Formula; Symmetry; Case; Functional; Formation enthalpy [eV per atom]
In3SnO6; C2; spin-paired calculation; r2SCAN+rVV10; -1.79
TlP (thallium phosphide); P212121; -; r2SCAN+rVV10; 0.05
Be12BC5; P4/nmm; -; DFT (r2SCAN); -0.22
ordered In0.75Ga0.25S; Pm; -; DFT (r2SCAN); -0.69